First-principles data

Within r2SCAN ΔSCF on r2SCAN+rVV10 geometries, a C atom (in C9H24N3Zr; bonded to 3 H and C; one of 3 alike) of the adsorbed product of the step O-H* + Zr(NEtMe)4 → O-Zr(NEtMe)3* + HNEtMe on hydroxylated (0001) surface of hexagonal La2O3 with 10.0 OH groups per nm² (coverage 0.83 × 10¹⁴ cm⁻²) (remark: not checked against measurements; one of several forms of this termination; the surface is metastable, as it has a lower form; the product may have lower forms) is found to have an initial-state part of the C 1s shift (relative to C bonded to 3 H and C in gaseous Zr(NEtMe)4) of -0.42 eV.
Within r2SCAN ΔSCF on r2SCAN+rVV10 geometries, a C atom (in C6H18N3Ti; bonded to 3 H and C; one of 2 alike) of the adsorbed product of the step N-Ti(NEtMe)3* + NH3 → N-Ti(NH2)(NEtMe)2* + HNEtMe (earlier: Ti(NEtMe)4 binds at N-H and loses NEtMe as HNEtMe) on NH/TiN(111) (1 ML, bulk-continuation N sites) (coverage 1.08 × 10¹⁴ cm⁻²) (remark: not checked against measurements; an idealized termination; the product may have lower forms) is found to have an initial-state part of the C 1s shift (relative to C bonded to 3 H and C in gaseous Ti(NEtMe)4, after adding the adsorbate-free surface's work function) of -0.71 eV.
Within r2SCAN ΔSCF on r2SCAN+rVV10 geometries, a C atom (in a molecule with no bond to the surface; bonded to 3 H and C; one of 4 alike) of intact adsorbed Hf(NEtMe)4 on a-SiO2 (4.1 Si-CH3/nm²) (coverage 0.69 × 10¹⁴ cm⁻²) (remark: not checked against measurements; one small patch, and a learned potential made the glass) is found to have an initial-state effect on the C 1s BE shift relative to the C atom bonded to 3 H and C in Hf(NEtMe)4 vapor of -0.22 eV.
A C atom (bonded to 3 H and C; one of 2 alike) of intact adsorbed SiH3(NEt2) on pristine molybdenum (110) substrate (coverage 0.89 × 10¹⁴ cm⁻²) was studied in r2SCAN ΔSCF on r2SCAN+rVV10 geometries (remark: not checked against measurements; at best metastable, as a reacted form is lower), where its initial-state part of the C 1s shift (relative to C bonded to 3 H and C in gaseous SiH3(NEt2), after adding the adsorbate-free surface's work function) equals 1.04 eV.